{"compound": "Ni solute at the Σ9 (114)[1-10] STGB in fcc Cu", "system": "boundary loaded with 0.92 solute atoms per nm²", "method": "RPBE", "remark": "the same calculation in r2SCAN missed its lab check; a lower structure may exist; the solute's site lies off the boundary plane", "most negative segregation energy among the sites, from the most stable site in bulk Cu (negative = attractive) [eV]": 0.00}